Sn5Si2Ge3 (R3m) by GFN1-xTB (tight binding) -> formation energy referenced to the R3m phases of SnGe and SnSi -12.38 meV atom⁻¹